Computed values

Q: What does DD-r2SCANH with spin-orbit coupling give for Sr₂MgO₂Cl₂ (space group I4/mmm, no. 139)?
A: The calculated VBM–CBM gap is 6.76 eV.

Task: estimate the HSE06 result for CsScO₂ (space group R3̄m, no. 166).
Answer: calculated VBM–CBM gap 3.61 eV